According to r2SCAN meta-GGA, Pd₈Si (palladium silicide) (space group I4/mmm) has a lattice constant a of 8.194 Å, a lattice constant c of 3.914 Å, a density of 11.11 g/cm³, a mean distance to the nearest neighbour of 2.674 Å and a mean distance from Pd to its 12 nearest neighbours of 2.749 Å.

At the r2SCAN meta-GGA level, a substitutional tin impurity at the arsenic site (site 3 of 4) in InAl₂As₂Sb (space group P3m1) (1-in-12 replacement) shows a lattice constant a of 4.201 Å, a lattice constant c of 21.18 Å, a mean distance from the doped site to its 4 nearest neighbours of 2.631 Å and a change in volume per atom of 1.158 %.

According to HSE06 hybrid DFT, a substitutional bismuth impurity at the tin site in Ruddlesden-Popper barium orthostannate (1-in-5 replacement) has a lattice constant a of 4.201 Å, a lattice constant c of 13.28 Å, a mean distance from the doped site to its 6 nearest neighbours of 2.194 Å and a change in volume per atom of 2.489 %.

According to r2SCAN meta-GGA, W₅Mo₅Ge₆ (tungsten molybdenum germanide) (space group P1) has a lattice constant a of 4.984 Å, a lattice constant b of 7.386 Å and a lattice constant c of 7.386 Å.

According to r2SCAN meta-GGA, a substitutional zinc impurity at the magnesium site in Ca-Mg-Ga compound CaMgGa₂ (space group Fm3̄m) (1-in-8 replacement) has a lattice constant a of 6.942 Å, a mean distance from the doped site to its 8 nearest neighbours of 2.968 Å and a change in volume per atom of -1.137 %.

At the r2SCAN meta-GGA level, a substitutional tin impurity at the antimony site (site 4 of 7) in In₅Al₃PSb₇ (space group Pm) (1-in-14 replacement) shows a lattice constant a of 7.717 Å, a lattice constant b of 4.461 Å, a lattice constant c of 14.92 Å, a mean distance from the doped site to its 4 nearest neighbours of 2.711 Å and a change in volume per atom of -0.020 %.

At the r2SCAN meta-GGA level, a substitutional zirconium impurity at the tungsten site in wolframite-type magnesium tungstate (space group P2/c) (1-in-4 replacement) shows a lattice constant a of 4.686 Å, a lattice constant b of 5.731 Å, a lattice constant c of 5.045 Å, a mean distance from the doped site to its 6 nearest neighbours of 2.088 Å and a change in volume per atom of 3.298 %.

According to r2SCAN meta-GGA, Sr2Pt4Zn3Ga (space group P-4m2) has a lattice constant a of 4.294 Å and a lattice constant c of 10.54 Å.

According to r2SCAN meta-GGA, YSc₂In₂N₅ (yttrium scandium indium nitride) (space group C2/m) has a lattice constant a of 5.684 Å, a lattice constant b of 16.54 Å, a lattice constant c of 5.681 Å, a density of 6.309 g/cm³, a mean distance to the nearest neighbour of 2.276 Å and a β of the conventional cell of 109.4 °.

According to r2SCAN meta-GGA, Sc5RuAl4 (space group P4/mmm) has a lattice constant a of 3.332 Å, a lattice constant c of 16.78 Å, a density of 3.866 g/cm³, a mean distance to the nearest neighbour of 2.880 Å and a shortest distance between two atoms of 2.791 Å.

According to r²SCAN+rVV10, Mo₄S₂SeTe₅ (space group P3m1) has a lattice constant a of 3.420 Å and a lattice constant c of 27.23 Å.

According to r2SCAN meta-GGA, Sb substituting for S in BeCd3S4 (space group P-43m) (1 in 16) has a lattice constant a of 5.660 Å, a mean distance from the doped site to its nearest neighbour of 2.429 Å and a change in volume per atom of 2.384 %.

According to r2SCAN meta-GGA, a substitutional silver impurity at the zinc site (site 3 of 3) in Sr-Zn compound SrZn₁₁ (space group I4₁/amd) (1-in-22 replacement) has a lattice constant a of 10.65 Å, a lattice constant c of 6.813 Å, a mean distance from the doped site to its 10 nearest neighbours of 2.741 Å and a change in volume per atom of 1.108 %.

According to HSE06 hybrid DFT, magnesium scandium selenide (space group P4̄2m) has a lattice constant a of 5.913 Å, a lattice constant c of 5.905 Å, a density of 3.460 g/cm³, a mean distance to the nearest neighbour of 2.575 Å and a mean distance from Sc to its 4 nearest neighbours of 2.574 Å.

According to r2SCAN meta-GGA, a substitutional lutetium impurity at the gold site in A15 Ta₃Au (1-in-8 replacement) has a lattice constant a of 5.230 Å, a mean distance from the doped site to its 12 nearest neighbours of 2.948 Å and a change in volume per atom of 1.141 %.

According to DFT (PBEsol), the Ba-Ca-Au compound Ba₃CaAu (space group Pm3̄m) has a lattice constant a of 6.318 Å.

According to r2SCAN meta-GGA, Ti₄Ge₂SnPb (space group P2/m) has a lattice constant a of 6.262 Å, a lattice constant b of 3.597 Å, a density of 7.018 g/cm³, a mean distance to the nearest neighbour of 2.625 Å and a mean distance from Sn to its 6 nearest neighbours of 2.894 Å.

At the r2SCAN meta-GGA level, a substitutional germanium impurity at the aluminum site in Fe-Ga-Al compound Fe₆GaAl (space group P4/mmm) (1-in-4 replacement) shows a lattice constant a of 3.643 Å, a lattice constant c of 7.283 Å, a mean distance from the doped site to its 12 nearest neighbours of 2.577 Å and a change in volume per atom of 0.025 %.

According to DFT (PBEsol), Co substituting for Mn in HfMnPd6 (space group P63/mmc) (1 in 4) has a lattice constant a of 5.540 Å, a lattice constant c of 8.975 Å, a mean distance from the doped site to its 12 nearest neighbours of 2.749 Å and a change in volume per atom of -0.259 %.

At the DFT (PBEsol) level, Ce substituting for La (9-fold site) in La3Al2O7 (space group I4/mmm) (1 in 12) shows a lattice constant a of 3.754 Å, a lattice constant c of 20.03 Å, a mean distance from the doped site to its 9 nearest neighbours of 2.619 Å and a change in volume per atom of -0.245 %.

According to r2SCAN meta-GGA, a substitutional tellurium impurity at the sulfur site (site 5 of 5) in HgZn₅S₅Se (space group P3m1) (1-in-20 replacement) has a lattice constant a of 3.911 Å, a lattice constant c of 19.42 Å, a mean distance from the doped site to its 4 nearest neighbours of 2.564 Å and a change in volume per atom of 1.717 %.

According to r2SCAN meta-GGA, KAcSeTe (space group R3m) has a lattice constant a of 4.704 Å and a lattice constant c of 23.84 Å.

At the r2SCAN meta-GGA level, K₂PdTe₂ (potassium palladium telluride) (space group Immm) shows a lattice constant a of 4.017 Å, a lattice constant b of 7.937 Å, a lattice constant c of 10.30 Å, a density of 4.449 g/cm³, a mean distance to the nearest neighbour of 3.015 Å and a mean distance from Pd to its 4 nearest neighbours of 2.666 Å.

According to r2SCAN meta-GGA, a substitutional silver impurity at the copper site in YCu₂O₄ (yttrium copper oxide) (space group C2/c) (1-in-8 replacement) has a lattice constant a of 8.125 Å, a lattice constant b of 9.629 Å, a lattice constant c of 5.686 Å, a mean distance from the doped site to its 4 nearest neighbours of 1.998 Å and a change in volume per atom of 1.984 %.

At the r2SCAN meta-GGA level, the Ti-Nb-Co compound TiNb₃Co₈ (space group P3m1) (remark: doubtful) shows a lattice constant a of 4.784 Å and a lattice constant c of 7.783 Å.

At the DFT (PBEsol) level, a substitutional cobalt impurity at the nickel site in Pu-Ni-Sn compound Pu₂Ni₂Sn (space group P4/mbm) (12.5% Co substitution) (remark: not the ground state; doubtful) shows a lattice constant a of 7.028 Å, a lattice constant c of 3.783 Å, a mean distance from the doped site to its 9 nearest neighbours of 2.757 Å and a change in volume per atom of -0.548 %.

According to r2SCAN meta-GGA, a substitutional phosphorus impurity at the bismuth site in Ba-Sn-Bi compound Ba₅Sn₂Bi (space group Fmmm) (1-in-4 replacement) has a lattice constant a of 12.87 Å, a lattice constant b of 12.89 Å, a lattice constant c of 16.64 Å, a mean distance from the doped site to its 10 nearest neighbours of 3.814 Å and a change in volume per atom of -1.657 %.

According to r2SCAN meta-GGA, a substitutional phosphorus impurity at the sulfur site (next to 1 Mg and 3 Mn) in Mg₂CrMn₃S₈ (magnesium chromium manganese sulfide) (space group R3̄m) (1-in-16 replacement) has a lattice constant a of 7.242 Å, a lattice constant c of 17.82 Å, a mean distance from the doped site to its 4 nearest neighbours of 2.436 Å and a change in volume per atom of -0.280 %.

At the HSE06 hybrid DFT level, In₂Al₂PAs₃ (space group Cmm2) shows a lattice constant a of 8.224 Å, a lattice constant b of 8.248 Å, a lattice constant c of 5.840 Å, a density of 4.522 g/cm³, a mean distance to the nearest neighbour of 2.469 Å and a mean distance from As to its 4 nearest neighbours of 2.541 Å.

According to r2SCAN meta-GGA, a substitutional cadmium impurity at the gold site in Sc-Pt-Au-In compound Sc₃PtAu₂In₃ (space group P31m) (1-in-6 replacement) has a lattice constant a of 7.645 Å, a lattice constant c of 3.589 Å, a mean distance from the doped site to its 9 nearest neighbours of 2.978 Å and a change in volume per atom of 0.915 %.

According to r2SCAN meta-GGA, a substitutional iron impurity at the cobalt site in Nb-Ru-Co-Ag compound NbRuCoAg (space group Pmmm) (1-in-8 replacement) has a lattice constant a of 3.628 Å, a lattice constant b of 3.880 Å, a lattice constant c of 4.155 Å, a mean distance from the doped site to its 12 nearest neighbours of 2.759 Å and a change in volume per atom of 0.351 %.

According to r2SCAN meta-GGA, a substitutional gold impurity at the nickel site (site 2 of 2) in kagome-staircase nickel orthovanadate (1-in-6 replacement) has a lattice constant a of 5.915 Å, a lattice constant b of 11.51 Å, a lattice constant c of 8.409 Å, a mean distance from the doped site to its 6 nearest neighbours of 2.257 Å and a change in volume per atom of 4.501 %.